1. In1 N7 Sc6 Si1 Y1 (P-1), dopant pair: middle: DFT (PBEsol) calculated gap between the highest occupied and lowest unoccupied levels 0.000 eV
2. Al4 As4 B3 P3 (R3m), Va_As^{0} center (site 3 of 4), 56-atom supercell: RS-DDH (remark: doubtful: the step to a band edge, which was taken from another method's bands, may not hold here) calculated gap between the highest occupied and lowest unoccupied levels 0.000 eV
3. S10 Sn2 Ti2 Zr1 (P3m1), Li_i^{0} center, 45-atom supercell: HLE16 calculated gap between the highest occupied and lowest unoccupied levels 0.000 eV
4. GaAl5N5P (R3), O substituting for N (site 2 of 3), 1 in 10: evGW0@r²SCAN calculated gap between the highest occupied and lowest unoccupied levels 1.641 eV
5. In2 S1 Se1 Te1, two-dimensional crystal: hybrid DFT (HSE06) calculated gap between the highest occupied and lowest unoccupied levels 0.055 eV
6. Ge1 La2 O9 Zr2 (C2/m), P_O center (site 3 of 7), 1 out of 18: TASK calculated gap between the highest occupied and lowest unoccupied levels 0.960 eV
7. HfTi3O8 (Cm), neutral O vacancy (site 1 of 8), 36-atom cell: hybrid DFT (HSE06) calculated gap between the highest occupied and lowest unoccupied levels 0.408 eV
8. MgCrGaS4 (Imma), neutral Cr vacancy, 28-atom cell: DFT (PBEsol) calculated gap between the highest occupied and lowest unoccupied levels 0.000 eV
9. Se2 Sr1 (C2/c), P_Se center, 1 out of 16: DFT (PBEsol) calculated gap between the highest occupied and lowest unoccupied levels 0.163 eV
10. Ga1 S1 (R-3m), Ru_Ga center, 1 out of 14: HSE06+D3(BJ) calculated gap between the highest occupied and lowest unoccupied levels 0.900 eV, total magnetic moment per cell 1 μ_B, largest on-site spin moment 0.638 μ_B
11. As3 Be4 Na1 (P4/mmm), H_i^{0} center, 64-atom supercell: BEEF-vdW calculated gap between the highest occupied and lowest unoccupied levels 0.018 eV
12. Ru3 Sn7 (Im-3m), Os_Ru center, 1 out of 12: DFT (PBEsol) calculated gap between the highest occupied and lowest unoccupied levels 0.000 eV
13. F5 Li3 O1 V1 (P1): DD-RSH-CAM calculated gap between the highest occupied and lowest unoccupied levels 9.409 eV, largest on-site spin moment 0.879 μ_B
14. BeZnSn2As4 (I-42m), neutral Sn vacancy, 32-atom cell: WC calculated gap between the highest occupied and lowest unoccupied levels 0.000 eV
15. ordered In0.4Ga0.6P0.6Sb0.4 (Cm), P_Sb^{0} center (next to 3 Ga and 1 In), 30-atom supercell: DFT (r2SCAN) calculated gap between the highest occupied and lowest unoccupied levels 0.000 eV
16. Pd1 Si1 Zr1 (Pnma), Bi_Zr center, dopant: Bi, 25%: hybrid DFT (HSE06) calculated gap between the highest occupied and lowest unoccupied levels 0.000 eV